Simulation summary

1. Mo$_2$Sc$_2$C$_3$ (P$\bar{1}$): optB86b-vdW DOS within ~0.4 eV of E$_F$ 0.398 states/eV per atom
2. Ir$_{12}$TiHf$_3$ (P4/mmm), neutral Hf monovacancy (site 2 of 2), 32-atom supercell: r²SCAN+SOC DOS within ~0.4 eV of E$_F$ 0.767 states/eV per atom
3. In$_3$Ni$_3$Mg$_2$ (P6$_3$/mcm), neutral interstitial Mg, 32-atom supercell: r²SCAN+rVV10 DOS within ~0.4 eV of E$_F$ 0.303 states/eV per atom
4. TiZr$_3$Sb$_2$As$_2$ (P3m1), substitutional Ta on the Zr site (site 2 of 3), 1-in-12 replacement: r²SCAN+SOC DOS within ~0.4 eV of E$_F$ 0.360 states/eV per atom
5. Co2NiCuAl4 (Amm2): optB88-vdW DOS within ~0.4 eV of E$_F$ 0.491 states/eV per atom
6. Rh$_9$La$_3$B$_2$Ge (P$\bar{3}$m1), neutral interstitial B, 30-atom supercell: r2SCAN DOS within ~0.4 eV of E$_F$ 0.333 states/eV per atom
7. PbCoIrMn (Imm2): HSE12s DOS within ~0.4 eV of E$_F$ 0.356 states/eV per atom, spin polarization around the Fermi energy -5.39 %, highest spin magnetic moment among all atomic sites 4.408 μB
8. Ca10Bi4O3 (I4/mmm), N substituting for O (6-fold site), 1 in 6: LDA (remark: doubtful) DOS within ~0.4 eV of E$_F$ 0.370 states/eV per atom